Task: estimate the PBEsol result for LuAlO3 (space group R3c) (ε_biax = -0.8% in the (0001) plane).
Answer: hole effective mass (harmonic mean over directions) 1.707 m0, elastic strain energy 2.123 meV per atom and direction-averaged in-plane stress σip (positive for tension) -3.935 GPa

Task: estimate the GFN1-xTB (tight binding) result for alpha-Si3N4 (space group P31c) (+2.4% biaxial strain in the (10-10) plane).
Answer: elastic strain energy 13.90 meV per atom and direction-averaged in-plane stress σip (positive for tension) 7.948 GPa

Task: estimate the PBE+U result for Gd2AuCd11 (space group Pmc21).
Answer: largest on-site spin moment 7.020 μB

Q: What does r²SCAN+rVV10 give for MgGe2SnO5 (space group P3m1)?
A: The volume per atom is 14.8 Å³ per atom.

Q: What does rev-vdW-DF2 give for Mo2Re2SSe7 (space group P3m1) (pressurized to 2 GPa)?
A: The electronic DOS in a window of about ±0.4 eV centered on the Fermi energy is 0.551 states/eV per atom.

Q: What does PBE+U give for SnCSi2O8 (space group Immm)?
A: The theoretical bandgap is 2.72 eV.

Q: What does MACE-MPA-0 (machine-learned potential) give for VF2 (space group P42/mnm) (remark: without LO-TO splitting)?
A: The highest Γ-point phonon frequency is 424 cm⁻¹.

Q: What does PBE+D3(BJ) give for ordered W0.5Mo0.5Te2 (space group P2_1/m) (ε_biax = +1.6% in the (001) plane)?
A: The electronic DOS in a window of about ±0.4 eV centered on the Fermi energy is 0.344 states/eV per atom, the elastic strain energy is 5.900 meV per atom and the direction-averaged in-plane stress σip (positive for tension) is 2.472 GPa.